Calculated properties

crystal & symmetry & case & theory & Sb–O nearest-neighbour bond length for charge +2 [Å] & distance of the Sb atom from the lattice site, charge +2 [Å] & Sb–O nearest-neighbour bond length for charge 0 [Å] & distance of the Sb atom from the lattice site, charge 0 [Å] & Sb–O nearest-neighbour bond length for charge -2 [Å] & distance of the Sb atom from the lattice site, charge -2 [Å] \\
\hline
MgAl2O4 spinel & Fd-3m & Sb on Al's site & DD-RSH-CAM & 1.95 & 0.00 & 2.19 & 0.01 & 2.24 & 0.01 \\